Calculated properties

formula; symmetry; case; functional; remark; result
BeCd3Te2Se2; Cmm2; -; r2SCAN meta-GGA; doubtful; harmonic mean of the directional hole effective masses 0.576 mₑ
Mg₄Ag₂InGaS₈; Amm2, No. 38; -; DFT (PBEsol); -; electron band mass 0.21 mₑ
HfZr₁₂Zn₃; P4/mmm, No. 123; -; DFT (PBEsol); -; average DOS within approximately ±0.4 eV of the Fermi level 1.021 states/eV per atom
Zr₆FeAs₂; P6̄2m, No. 189; Pb replacing As (Pb_{As}), 1 in 6; r2SCAN meta-GGA; -; average DOS within approximately ±0.4 eV of the Fermi level 0.892 states/eV per atom
ordered BaIn₂.₅Ga₁.₅; C222, No. 21; -; vdW-DF2; -; average DOS within approximately ±0.4 eV of the Fermi level 0.325 states/eV per atom
CuAs7PS7Br; P21/c; Cl substituting for Br, 1 in 4; r²SCAN+D3(BJ); -; "unit-cell parameter a 9.617 Å; lattice parameter b 13.32 Å; lattice constant c 13.71 Å; avg. dopant–NN distance 2.331 Å; relative change in volume per atom -0.702 %"
BaSrMn₂F₁₂; R3̄m, No. 166; -; DFT (PBEsol); doubtful; harmonic mean of the directional hole effective masses 5.462 mₑ
Hf2ZrSeTe5; P3m1; Ta substituting for Hf (next to 6 Te), 1 in 8; r²SCAN+D3(BJ); -; "unit-cell parameter a 3.908 Å; lattice constant c 20.05 Å; ⟨d⟩ from the doped site to its 6 NNs 2.822 Å; relative change in volume per atom -1.337 %"
CsCl-type NiMn; -; -; rMS-RPBEl; -; magnetic moment 2.38 Bohr magnetons per atom
yttrium orthoniobate; P2/c, No. 13; (010)-oriented surface, 5.4 Å film; DFT (PBEsol); -; electron affinity (EA) 3.10 eV
Mg3Y3AuCu2; P-62m; (10-10) surface, 19.2 Å film; DFT-LDA; doubtful: it includes the strain energy of another functional's geometry; surface energy γ 1.28 J/m²
skutterudite PrRu₄As₁₂; -; -; MS0; -; "average DOS within approximately ±0.4 eV of the Fermi level 0.481 states/eV per atom; DOS spin polarization near E_F 48.96 %; maximum atom-resolved spin moment 2.044 μB"
YFeB; P4/nmm; -; DFT (PBEsol); -; "transverse elastic wave velocity in the polycrystal 2.918 km s⁻¹; Debye temperature derived from elastic moduli 385.7 K"
shandite Co3Sn2Se2; R-3m; neutral Co-on-Se antisite, 28-atom cell; PBEsol+DMFT; -; "largest local d moment surviving at long times in the paramagnet 1.552 μB; largest unscreened (instantaneous) d-shell local moment 1.841 μB"
Sc₅RhPd₄; P4/mmm, No. 123; -; HISS; -; theoretical bandgap energy 0.00 eV
NaHgSe; C2/m, No. 12; (010)-oriented surface, 8.0 Å film; GW (G0W0 from r²SCAN); -; theoretical bandgap energy 3.73 eV
BaFe₄Sb₁₂; Im3̄, No. 204; neutral Sb-on-Fe antisite (Sb_{Fe}), 34-atom cell; DFT (PBEsol); -; "average DOS within approximately ±0.4 eV of the Fermi level 0.375 states/eV per atom; net μ_spin per cell 0.000 μB; maximum atom-resolved spin moment 0.000 μB"
Ba₅Mg₄In₄; C2/m, No. 12; (101)-oriented surface, 14.1 Å film; r2SCAN meta-GGA; -; average DOS within approximately ±0.2 eV of the Fermi level 0.830 states/eV per atom
Mo₅Ge₃C; P6₃/mcm, No. 193; neutral vacant C site (Va_{C}), 36-atom cell; TM; -; average DOS within approximately ±0.4 eV of the Fermi level 0.811 states/eV per atom
CaNiPN; -; (100) film, about 7 Å thick (on the ordered crystal's own axes), with Ba for the outermost Ca; r2SCAN meta-GGA; -; vacuum work function 2.25 eV
ZrTa₃C₄; Pmmm, No. 47; Sc replacing Zr (Sc_{Zr}), 1 in 4; r2SCAN meta-GGA; -; "unit-cell parameter a 3.185 Å; lattice parameter b 4.505 Å; lattice constant c 6.395 Å; ⟨d⟩ from the doped site to its 6 NNs 2.272 Å; relative change in volume per atom -0.500 %"
In2GaB7N10; P1; -; DFT (PBEsol); doubtful: it relaxed to a cell whose proportions differ from the given one's by over 8%; mean atomic volume 7.8 Å3/atom
Be4B; P4/nmm; -; v2-sregTM; -; average DOS within approximately ±0.4 eV of the Fermi level 0.089 states/eV per atom
RhPoAt; C2/m, No. 12; atomically thin sheet, 3 layers; r²SCAN+D3(BJ); -; E_vac − E_VBM 4.47 eV